compound	space group	theory	remark	result
WCsO4H	P2_1/c	a learned potential, harmonic, on a structure that the potential relaxed and DFT didn't	-	frequency of the softest zone-centre optic mode with a machine-learning interatomic potential (negative when imaginary) 43 cm-1; ML-potential frequency of the top Gamma-point phonon excluding the LO shift 3641 cm-1; phonon ω_min over cell-doubling q (ML potential, < 0 if imaginary) 23 cm-1; MLIP minimum phonon frequency ω_min (negative if imaginary, otherwise 0) 0 cm-1; maximum phonon frequency (machine-learning potential) 3642 cm-1; ⟨ωph⟩ (ML potential) 535 cm-1
GaNi	P6/mmm	GGA-PBEsol	-	room-temperature resistivity 7 μΩ-cm
MoCuCsS4	I-4	r²SCAN+rVV10	-	pressure coefficient of the mean refractive index 80.89 10⁻³ per GPa; max. stress optical coefficient (SOC) 90.29 per TPa; maximum acousto-optic figure of merit M2 for longitudinal waves 321.6 10⁻¹⁵ s³/kg; maximum n⁷p²/(ρv) for Brillouin scattering 2709.5 10⁻⁹ m² s/kg
ThYSe2	R-3m	r²SCAN	-	volume per atom 25 Å3/atom
MoO3·H2O	Cmcm	r²SCAN+rVV10	-	calculated direct band gap 0.17 eV
AcAlO3	Pm-3m	r²SCAN	-	B0 203 GPa
Fe2LuB6	Immm	r²SCAN	-	formation energy -0.4 eV/atom
Nb3C2S2	P-3m1	r²SCAN	-	formation energy -0.9 eV/atom
RhSrH3	Pm-3m	isotropic Eliashberg theory in PBEsol	-	isotropic Eliashberg Tc 0.0 K
1T'-MoTe2	-	r²SCAN+rVV10, from the Fermi surface	-	average plasma frequency 0.98 eV
PbHgPd3S2	R-3m	GGA-PBEsol	-	line resistivity at 8 nm linewidth and 300 K (square cross-section) 76.7 μΩ-cm
NiThS2	P3m1	r²SCAN	without LO-TO splitting	top zone-centre optical mode 328 cm-1